Crystal; Case; Method; Remark; ε(0/-1) − E_VBM, a-HfO₂ [eV]
an O vacancy near the interface of amorphous HfO2 on amorphous SiO2; 0.8 Å into the amorphous SiO2 from interface 1; TASK; "one site in one model; one charge is only metastable; the same calculation in HSE06 missed its lab check"; 5.83